Simulation summary

DFT (r2SCAN) run on PdNi2InSb (No. 156), P = 7.5 GPa finished: ΔV/V0 = -4.818 %
DFT (r2SCAN) run on ScInAlN3 (No. 156), P = 2 GPa finished: ΔV/V0 = -0.878 %
rev-vdW-DF2 run on GaAlO3 (No. 160), P = 1 GPa finished: ΔV/V0 = -4.091 %
DFT (r2SCAN) run on ZrMoN (No. 129), P = 16 GPa finished: ΔV/V0 = -5.436 %